Simulation summary

With LAK on r2SCAN geometries, we obtain for a Zn atom (bonded to 4 O at 1.85 to 2.07 Å) in amorphous InGaZnO4 (defect-free, quenched sample 4) (remark: such values missed their lab check; a learned potential made the glass) a ⁶⁷Zn quadrupole coupling C_Q (eQV_zz/h) of -28.1 MHz.

With DFT-r2SCAN, we obtain for 1/3[-12-10](10-11) slip in ruthenium metal (No. 194) (remark: not checked against measurements) a γus (normal and lateral relaxation) of 1529 mJ/m² and a fraction of the full slip at which the generalized stacking fault energy peaks, also relaxed laterally of 0.54.

Calculations on the band of the umbrella of SiH3 bonded to Ge (one mode per cell) at the reacting site after the step SiH4(g) → SiH3* + H* (at two bonded surface atoms (bare Ge and bare Ge)) on Ge(110) slab with H atoms on the remaining surface sites (supercell cross-section 1.4 nm²) with DFT-PBEsol (remark: not checked against measurements; the product may have lower forms) yield an infrared intensity I⊥ (per cell, field perpendicular to the surface plane) of 80 km/mol.

With PBEsol ΔSCF on r2SCAN+rVV10 geometries, we obtain for a surface Hf atom (bonded to 6 O, and to O of the adsorbate; 1.6 Å below the adsorbate-free surface's top heavy atom) beside reacted acetylacetone (enol) (split into C5H7O2 (on Hf) and H (on N)) on aminated m-HfO2(001) (3.8 μ-NH2 nm⁻², 3.8 μ-OH nm⁻²) (adsorbate coverage of 0.95 per nm²) (remark: its lab check passed, but had no case like this; the surface is metastable, as it has a lower form; other products may be lower; less sure for a transition metal in a compound) a hafnium 4f7/2 core-electron binding energy shift (ΔCEBE) from the same level in the substrate of 0.06 eV.